Simulation summary

Within RPBE ΔSCF on r2SCAN+rVV10 geometries, an O atom (bonded to H and C, and to Pd of the surface) of intact adsorbed MeOH on clean Pd(111) (surface concentration Γ = 0.95 nm⁻²) (remark: not checked against measurements) is found to have a core-level O 1s binding-energy shift (relative to O bonded to H and C in gaseous MeOH, after adding the adsorbate-free surface's work function) of -1.42 eV.
Within PBEsol ΔSCF on HSE06 geometries, an O atom (bonded to 1 H at 0.97 Å, 1 Zn at 2.04 Å and 2 In at 2.27 to 2.36 Å; bonded to the added H; 7.0 Å into the amorphous InGaZnO4 from the interface) at an O vacancy with added 2 H (charge +4; 6.3 Å into the amorphous InGaZnO4 from the interface) in a stack of non-crystalline Al2O3 layer over a non-crystalline InGaZnO4 underlayer (remark: atoms' shifts narrowly missed their lab check; one small model of the interface; includes a wider rearrangement of the stack; an unsure alignment; the passivant doesn't stay bonded at the defect) is found to have a core-level O 1s binding-energy shift (relative to the mean line inside the amorphous InGaZnO4 without the defect) of 1.83 eV, an initial-state part of the O 1s shift (relative to the mean line inside the amorphous InGaZnO4 without the defect) of 1.21 eV and a final-state (screening) part of the O 1s shift (relative to the mean line inside the amorphous InGaZnO4 without the defect) of 0.62 eV.
An O atom (bonded to 1 Si at 1.60 Å and 1 In at 2.15 Å with an angle of 130°; 4.0 Å from the defect's centre; 0.5 Å into the amorphous SiO2 from the interface) at an O vacancy with 2 N in place of 2 O beside it (charge 0; 1.3 Å into the amorphous InGaZnO4 from the interface) in a stack of simulation model 2 of a non-crystalline SiO2 layer over non-crystalline InGaZnO4 was studied in PBEsol ΔSCF on HSE06 geometries (remark: atoms' shifts narrowly missed their lab check; one small model of the interface; includes a wider rearrangement of the stack; atoms move off their sites; includes this model's interface dipole), where its core-level O 1s binding-energy shift (relative to the mean line inside the amorphous InGaZnO4 without the defect) equals 0.64 eV, its initial-state part of the O 1s shift (relative to the mean line inside the amorphous InGaZnO4 without the defect) equals -0.08 eV and its final-state (screening) part of the O 1s shift (relative to the mean line inside the amorphous InGaZnO4 without the defect) equals 0.72 eV.
Within PBEsol ΔSCF on HSE06 geometries, an O atom (bonded to 3 Al at 1.71 to 1.87 Å; 1.8 Å from the defect's centre; 1.5 Å into the amorphous Al2O3 from the interface) at an O vacancy with added 2 H (charge 0; 2.2 Å into the amorphous Al2O3 from the interface) in a stack of non-crystalline Al2O3 layer over a non-crystalline SiO2 underlayer (remark: atoms' shifts narrowly missed their lab check; one small model of the interface) is found to have a core-level O 1s binding-energy shift (relative to the mean line inside the amorphous Al2O3 without the defect) of -0.19 eV, an initial-state part of the O 1s shift (relative to the mean line inside the amorphous Al2O3 without the defect) of -0.28 eV and a final-state (screening) part of the O 1s shift (relative to the mean line inside the amorphous Al2O3 without the defect) of 0.09 eV.
Within HSE06 ΔSCF on r2SCAN+rVV10 geometries, an O atom (in C8H18HfO2; bonded to C and Hf) of the adsorbed product of the step O-H* + O-Hf(OtBu)3* → (O)2Hf(OtBu)2* + tBuOH (earlier: Hf(OtBu)4 binds at O-H and loses OtBu as tBuOH) on hydroxylated m-HfO2(-111) slab with 2.3 singly coordinated and 2.3 bridge-bonded OH groups per nm² of surface (surface concentration Γ = 0.76 nm⁻²) (remark: not checked against measurements; the product may have lower forms) is found to have a core-level O 1s binding-energy shift (relative to O bonded to C and Hf in gaseous Hf(OtBu)4) of -0.17 eV.
An O atom (bonded to 2 Si at 1.62 to 1.64 Å with an angle of 146°; 4.3 Å from the defect's centre; 0.5 Å into the amorphous SiO2 from the interface) at a Si vacancy with added 2 H (charge -1; spin moment 1 μB; 3.4 Å into the Si from the interface) in a stack of Si(001)–SiO2 interface model 3 was studied in r2SCAN ΔSCF on HSE06 geometries (remark: atoms' shifts narrowly missed their lab check; one small model of the interface; the mean of any spin-split line), where its core-level O 1s binding-energy shift (relative to the same atom without the defect) equals -0.33 eV.
Within HSE06 ΔSCF on r2SCAN+rVV10 geometries, an O atom (bonded to Mo, and to La of the surface; one of 2 alike) of intact adsorbed MoO2Cl2 on unfunctionalized (0001) face of hexagonal La2O3 (surface concentration Γ = 0.83 nm⁻²) (remark: not checked against measurements; a little less sure, as it converged slowly) is found to have a core-level O 1s binding-energy shift (relative to O bonded to Mo in gaseous MoO2Cl2) of -2.92 eV.
Within PBEsol ΔSCF on r2SCAN geometries, a vacancy–La defect pair (VO–LaHf) in ordered Hf0.5Zr0.5O2 in Pc (polar orthorhombic phase, Hf and Zr in alternate (001) planes, charge -1, on the O site with 2 Hf at 2.04 to 2.13 Å and 1 Zr at 2.17 Å, atom: O with 2 Zr at 2.10 to 2.24 Å, 1 Hf at 2.15 Å and 1 La at 2.47 Å, 2.5 Å from the defect) (remark: such values missed their lab check) is found to have a core-level O 1s binding-energy shift (relative to the same site in the perfect crystal) of -0.50 eV and a core-level O 1s binding-energy shift (relative to the mean over O's sites in the perfect crystal) of -0.27 eV.